DFT results

formula; symmetry; observed; theory; result
triclinic C9H20ClO3PV; P-1, no. 2; -; r2SCAN+rVV10; "closest H–C contact distance 1.09 Å; closest C–O contact distance 1.44 Å; closest P–O contact distance 1.54 Å; closest V–O contact distance 1.59 Å; closest V–Cl contact distance 2.31 Å"
cubic Ca2Ta2O6F; Fd-3m, no. 227; -; DFT (r2SCAN); "closest Ta–O contact distance 2.02 Å; closest Ca–F contact distance 2.24 Å"
tetragonal WPd12Ga3; P4/mmm, no. 123; -; DFT (r2SCAN); "closest Pd–Ga contact distance 2.64 Å; Pd–Pd nearest-neighbor distance 2.71 Å; closest W–Pd contact distance 2.71 Å"
monoclinic Sr3NiInO6; C2/c, no. 15; -; r2SCAN+U; "dE_g/dP 0.6 meV/GPa; calculated change in band gap per unit volumetric strain -0.07 eV; calculated direct band gap deformation potential ∂Eg,dir/∂ln V -0.10 eV; d ln μ/d ln V of the magnetic moment μ 0.88; bulk modulus under hydrostatic loading 118 GPa"
tetragonal La2Pt3SnSi4; P-4m2, no. 115; -; DFT (r2SCAN); "absorptive part of the interband relative permittivity at 3 eV 15; absorptive part of the interband relative permittivity at 5 eV 8.8"
tetragonal In3IBr2; I4/mmm, no. 139; -; r2SCAN+rVV10 shifted to the HSE06 gap; "static index of refraction (electronic only) 2.59; electronic dielectric constant 6.70; refractive index at 589 nm 3.08; birefringence Δn at long wavelengths 0.011; birefringence Δn at 589 nm 0.141; threshold energy for direct absorption of 1 per micrometer 1.39 eV"
orthorhombic Sr2CuIn; Amm2, no. 38; -; DFT (r2SCAN); "Vzz(Cu) -3.65 ×10²¹ V/m²; asymmetry parameter η of the Cu EFG tensor 0.16; Cu quadrupolar coupling constant CQ (absolute value) 19.4 MHz; highest pure quadrupole resonance frequency of copper 9.76 MHz; Vzz(In) 2.82 ×10²¹ V/m²; asymmetry parameter η of the In EFG tensor 0.11"
hexagonal SrC8; P6/mmm, no. 191; -; DFT (r2SCAN); "Vzz(Sr) -11.8 ×10²¹ V/m²; asymmetry parameter η of the Sr EFG tensor 0.00; Sr quadrupolar coupling constant CQ (absolute value) 86.7 MHz; highest pure quadrupole resonance frequency of strontium 14.4 MHz"
cubic HoMg; Pm-3m, no. 221; -; DFT (r2SCAN); "absorptive part of the interband relative permittivity at 0.5 eV 22; absorptive part of the interband relative permittivity at 0.75 eV 18; absorptive part of the interband relative permittivity at 1 eV 15; absorptive part of the interband relative permittivity at 1.25 eV 21; absorptive part of the interband relative permittivity at 1.5 eV 26; absorptive part of the interband relative permittivity at 2 eV 18"
monoclinic MnC6O2N6H8; C2/m, no. 12; -; r2SCAN+rVV10 shifted to the HSE06 gap; "static index of refraction (electronic only) 1.62; electronic dielectric constant 2.64; refractive index at 589 nm 1.65; birefringence Δn at long wavelengths 0.386; birefringence Δn at 589 nm 0.411; Abbe number 45"
monoclinic Na3LiAg4F8; C2/m, no. 12; -; DFT (r2SCAN); "E_hull 26 meV/atom; cohesive energy (E_coh) 3.51 eV/atom; calculated density 5.37 g/cc"
tetragonal YCu2Ga2; P4/nmm, no. 129; -; DFT (r2SCAN); incompressibility 105 GPa
monoclinic Ag2CuBr6; P21/c, no. 14; -; r2SCAN+U+rVV10; ΔEf -0.34 eV/atom
triclinic AgOs2F12; P-1, no. 2; -; r2SCAN+rVV10; "μ0M 0.28 T; spin polarisation at the Fermi level 100 %"
tetragonal CaCu2AlS4; I-42m, no. 121; -; DFT (r2SCAN); "Cu 3d orbital occupancy per atom 9.6; barycentre of the filled part of the Cu 3d band referenced to the Fermi energy -2.38 eV; Al 3p orbital occupancy per atom 1.7; S 3p orbital occupancy per atom 5.0; barycentre of the filled part of the S 3p band referenced to the Fermi energy -3.51 eV"
rhombohedral Ti4Ru; R-3m, no. 166; -; DFT (r2SCAN); "Ti 3d orbital occupancy per atom 2.9; barycentre of the filled part of the Ti 3d band referenced to the Fermi energy -1.56 eV; Ru 4d orbital occupancy per atom 7.4; barycentre of the filled part of the Ru 4d band referenced to the Fermi energy -2.77 eV"
triclinic FeSnF6; P-1, no. 2; -; r2SCAN+U; "F 2p orbital occupancy per atom 5.6; VBM-referenced center of mass of the occupied F 2p partial DOS -5.31 eV"
triclinic C20H6F10N2O2; P-1, no. 2; -; r2SCAN+rVV10; "closest H–N contact distance 1.02 Å; closest C–H contact distance 1.08 Å; closest C–O contact distance 1.23 Å; closest C–F contact distance 1.32 Å; C–C nearest-neighbor distance 1.38 Å"
Ga-1212 (Sr2YCu2GaO7); -; density = 5.678 g/cm³ (single crystal, 153 K, X-ray density, single-crystal X-ray diffraction); DFT (r2SCAN); "modulus of rigidity 64.0 GPa; Young's modulus of elasticity 164 GPa; ν 0.28; calculated density 5.67 g/cc; bulk modulus under hydrostatic loading 124 GPa; Ranganathan–Ostoja-Starzewski anisotropy index 0.24"
cubic Pd7Cu; Fm-3m, no. 225; -; DFT (r2SCAN); "average Bader volume of Pd 15.0 Å3; average Bader volume of Cu 11.4 Å3"
TlY2F7; Cmmm; -; DFT (r2SCAN); "hole effective mass along the b axis 4.9 m₀; c-axis hole effective mass 6.2 m₀; hole effective mass along a 12 m₀"
YCuSnSe3; Cmcm; -; DFT (r2SCAN); "DOS effective mass md* of the conduction band 2.2 m₀; effective density of states in the conduction band at 300 K 8.4e+19 cm^-3; gap to the next-higher conduction band 0.20 eV; hole effective mass mp* 1.0 m₀; hole density-of-states effective mass 2.9 m₀; effective DOS Nv (T = 300 K) 1.3e+20 cm^-3"
hexagonal CePtSn; P-62m, no. 189; -; DFT (r2SCAN); "modulus of rigidity 49.3 GPa; Young's modulus of elasticity 127 GPa; ν 0.29; calculated density 10.8 g/cc; bulk modulus under hydrostatic loading 102 GPa; Ranganathan–Ostoja-Starzewski anisotropy index 0.08"
CaZn2GaSi; I-4m2; -; DFT (r2SCAN); "real part of the dielectric function at 633 nm -3.3; ε″(633 nm) 30"
tetragonal Ce2Ti2O5Se2; I4/mmm, no. 139; -; DFT (r2SCAN); volume per atom 16.7 A^3/atom
tetragonal Hf2Pd9Bi; P4/mmm, no. 123; -; DFT (r2SCAN); "reflectivity for light of wavelength 450 nm 61 %; reflectivity for light of wavelength 550 nm 59 %; reflectivity for light of wavelength 633 nm 56 %; reflectivity for light of wavelength 650 nm 55 %"
monoclinic Rb3Pb2PaS6; C2/m, no. 12; -; r2SCAN+rVV10; "Vzz(Pb) 0.91 ×10²¹ V/m²; asymmetry parameter η of the Pb EFG tensor 0.92; Vzz(Pa) 10.3 ×10²¹ V/m²; asymmetry parameter η of the Pa EFG tensor 0.12"
Sr3Pt3Al2; Pnma; -; DFT (r2SCAN); "Vzz(Al) 1.93 ×10²¹ V/m²; asymmetry parameter η of the Al EFG tensor 0.99; Al quadrupolar coupling constant CQ (absolute value) 6.83 MHz; highest pure quadrupole resonance frequency of aluminum 1.81 MHz"
tetragonal Zr8Al; I4/mmm, no. 139; -; DFT (r2SCAN); "absorptive part of the interband relative permittivity at 3 eV 16; absorptive part of the interband relative permittivity at 5 eV 7.1"
rhombohedral Bi2Te2S; R3m, no. 160; -; r2SCAN+rVV10; "mean net atomic charge of Bi from Bader analysis 0.95 e; mean net atomic charge of Te from Bader analysis -0.52 e; mean net atomic charge of S from Bader analysis -0.86 e"
trigonal Zn3In2S6; P3m1, no. 156; -; r2SCAN+rVV10; "DOS effective mass md* of the conduction band 0.18 m₀; effective density of states in the conduction band at 300 K 1.9e+18 cm^-3; gap to the next-higher conduction band 0.66 eV; hole effective mass mp* 0.91 m₀; hole density-of-states effective mass 2.0 m₀; effective DOS Nv (T = 300 K) 7e+19 cm^-3"
tetragonal Ce2SnO2; I4/mmm, no. 139; -; DFT (r2SCAN); "d ln μ/d ln V of the magnetic moment μ 1.23; bulk modulus under hydrostatic loading 57.9 GPa"